{"formula": "formation of Ta(HI)NI* from Ta(NH)I2* on the N-terminated (10-11) facet of ε-phase TaN", "xc": "optB88-vdW//rev-vdW-DF2", "remark": "the same calculation in rev-vdW-DF2 missed its lab check", "activation energy (E_a) relative to the adsorbed reactant state [eV]": 2.64}
{"formula": "HfZrO4", "sg": "Pc", "case": "Ga on Hf's site next to a vacancy of O, polar orthorhombic phase, Hf and Zr in alternate (001) planes, charge +1, on the O site with 2 Hf at 2.04 to 2.14 Å and 1 Zr at 2.17 Å", "xc": "r2SCAN", "remark": "such values missed their lab check", "initial-state ΔE_B(O 1s), defective minus perfect crystal, for a single atom 4.0 Å from the defect centre (lower signed value of 2 site types there) [eV]": 0.14, "initial-state ΔE_B(O 1s) w.r.t. perfect crystal (one atom at r = 4.0 Å from defect center, higher-valued of 2 site types at this r) [eV]": 0.31, "O 1s binding energy shift relative to defect-free bulk in the initial-state approximation (single atom 5.0 Å from the defect centre) [eV]": 0.51}
{"formula": "NiAl", "sg": "Pm-3m", "case": "step along [001] on the (110) surface, unreconstructed, one layer high, from the vicinal (210) surface with terraces 6.1 Å wide, second lowest-energy edge termination in PBEsol at midway chemical potentials, whose least coordinated atom is Ni with 8 neighbours, with 0.5 fewer Al atoms per period than the crystal and its terraces would have", "xc": "RPBE on rescaled PBEsol geometries", "remark": "the same calculation in r2SCAN+rVV10 missed its lab check", "E_step per period (μ halfway between the pure-element limits) [meV]": 735, "ledge energy per unit length at the centre of the chemical potential window set by the pure elements [meV/Å]": 252.0, "step formation energy per period in the Ni-rich limit (μ_Ni of pure Ni) [meV]": 413, "step formation energy per period in the Al-rich limit (μ_Al of pure Al) [meV]": 1057}
{"formula": "Cu atom dissolved interstitially in amorphous Ta3N5", "case": "Fermi energy at midgap", "xc": "r²SCAN+rVV10 on r²SCAN geometries", "remark": "not checked against measurements; a learned potential made the glass", "energetically favored charge state [e]": 1}
{"formula": "Mo((CH3)3CNH)(NH) adsorbed on Mo/N-terminated β-Mo2N(001)", "xc": "rev-vdW-DF2", "remark": "this method missed its lab check", "energy of formation from Mo(s), CH4(g), NH3(g) and H2(g) [eV]": 1.30}
{"formula": "short-circuited Ir(001)/KNbO3(001)/Ir(001) capacitor with a tetragonal P4mm film", "case": "17 cation planes thick, ending in KO, fcc Ir strained to fit the film, abrupt single-domain model, planes counted from the interface that the polarization points away from", "xc": "r²SCAN+rVV10", "remark": "not checked against measurements", "cation ⟨q_Bader⟩ in cation layer 13 [e]": 0.83, "cation ⟨q_Bader⟩ in cation layer 14 [e]": 2.85, "cation ⟨q_Bader⟩ in cation layer 15 [e]": 0.83, "cation ⟨q_Bader⟩ in cation layer 16 [e]": 2.81, "cation ⟨q_Bader⟩ in cation layer 17 [e]": 0.78}
{"formula": "the gas-phase dissociative electron attachment e⁻ + TaCl4(OtBu) → TaCl3(OtBu)⁻ + Cl", "xc": "B2GP-PLYP-D3(BJ)//ωB97X-D3(BJ)", "remark": "not checked against measurements", "E_th (thermochemical, 0 K) [eV]": 2.63}
{"formula": "pristine Cu(111)", "case": "Hf(NO3)4 adsorbed on a full inhibitor layer of acetylacetone (enol) (bound by Hacac → C5H7O2* + ½ H2; 2.7 per nm²), less one molecule per cell,, 1.48 nm² supercell", "xc": "r²SCAN+rVV10", "d_min(O_molecule–Cu_surface) [Å]": 1.98, "vertical distance of the precursor's Hf above the undisturbed layer's highest heavy atom [Å]": 0.3, "net QTAIM (Bader) charge of the adsorbed species [e]": -1.63}
{"formula": "CoSi", "sg": "P213", "case": "free-standing 0.62 nm thick (110) film, 12 atomic layers, both faces Si-terminated and cut 0.58 Å above the next Co/Si layer", "xc": "r2SCAN", "remark": "magnetic here, unlike the bulk, perhaps spuriously; functionals differ widely on its moments", "DOS at E_F [states/(eV atom)]": 0.143}
{"formula": "3C-silicon carbide", "case": "nitrogen replacing carbon, q = +1, without phonon-carrier scattering", "xc": "r²SCAN + T-matrix and Boltzmann transport", "remark": "this method missed its lab check on dopants that give free carriers; the defect's scattering is probably a little low; the change in the bonds probably reaches beyond the atoms calculated", "κ_lat(300 K) at a defect concentration of 1×10¹⁷ cm⁻³ [W/m-K]": 505, "κ_ph (T = 300 K, n_def = 1 × 10¹⁸ cm⁻³) [W/m-K]": 505, "k_L (300 K, defect conc. 1e19 cm⁻³) [W/m-K]": 503, "k_ph (300 K, defect conc. 1e20 cm⁻³) [W/m-K]": 484, "phonon thermal conductivity at 300 K and a defect density of 1 × 10²¹ cm⁻³ [W/m-K]": 389}
{"formula": "a-InGaZnO4 at a low density of 5.24 g/cm³", "case": "24 Ga atoms, defect-free, melt-quenched sample 2", "xc": "r²SCAN with semicore states", "remark": "such values missed their lab check; a learned potential made the glass", "average magnitude of the ⁷¹Ga quadrupole coupling constant C_Q over all Ga atoms [MHz]": 18.0, "mean abs(C_Q) of ⁷¹Ga (20 sites, Ga–O CN = 4) [MHz]": 18.3, "mean abs(C_Q) of ⁷¹Ga (4 sites, Ga–O CN = 5) [MHz]": 16.6}
{"formula": "α-calcium fluoride", "case": "interstitial ruthenium atom", "xc": "DD-RSH-CAM", "remark": "a lower state may be missing; less sure for a partly filled d or f shell; the host's gap may be too wide; this method missed its lab check", "(-2/-3) charge transition level above the VBM [eV]": 12.13, "(-2/-3) charge transition level below the CBM [eV]": 1.21, "(-3/-4) charge transition level above the VBM [eV]": 12.46, "(-3/-4) charge transition level below the CBM [eV]": 0.88}